First-principles data

At the LAK on r²SCAN geometries level, an O atom (bonded to 1 In and 2 Ga; 2.59 Å from the defect) at an O vacancy with one H 3.6 Å away (charge -1; as H on metal; the missing O was bonded to 1 In and 2 Ga; the metals nearest to the vacant site are In at 1.5 Å, Ga at 1.7 Å, In at 2.5 Å, Ga at 3.0 Å and Ga at 3.3 Å) in amorphous In-Ga oxide (In:Ga = 1:2) (remark: such values missed their lab check; a learned potential made the glass; metals trap two of the electrons, and in HSE06 such forms are almost never as stable as charge +1; the sign means little, as η is near 1) shows a quadrupole coupling C_Q of ¹⁷O of 3.72 MHz.
According to r²SCAN with semicore states, an O atom (bonded to 2 Ga and 1 Zn at 1.80 to 2.12 Å) in amorphous ternary oxide containing gallium and zinc in a mole ratio of 2 to 1 (defect-free quenched configuration #3) (remark: such values missed their lab check; a learned potential made the glass) has a quadrupole coupling C_Q of ¹⁷O of 3.40 MHz.
According to HSE06 on r²SCAN geometries, an O atom (bonded to 4 In; 3.51 Å from the defect) at an O vacancy (charge 0; the missing O was bonded to 2 In and 1 Ga; nearest metals In at 1.6 Å, Ga at 1.7 Å, In at 2.6 Å, In at 3.3 Å and In at 3.6 Å) in amorphous ternary oxide containing indium and gallium in a mole ratio of 2 to 1 (remark: such values missed their lab check; a learned potential made the glass) has a quadrupole coupling C_Q of ¹⁷O of -1.95 MHz.
At the LAK on r²SCAN geometries level, an O atom (bonded to 3 Ga and 1 Zn at 1.88 to 2.35 Å) in amorphous Ga-Zn oxide (Ga:Zn = 5:1) (defect-free, quenched sample 7) (remark: such values missed their lab check; a learned potential made the glass) shows a quadrupole coupling C_Q of ¹⁷O of 4.04 MHz.
At the LAK on r²SCAN geometries level, an O atom (bonded to 2 Ga and 1 Zn at 1.82 to 2.04 Å) in amorphous ternary oxide containing gallium and zinc in a mole ratio of 1 to 1 (defect-free quenched configuration #7) (remark: such values missed their lab check; a learned potential made the glass; the sign means little, as η is near 1) shows a quadrupole coupling C_Q of ¹⁷O of 5.24 MHz.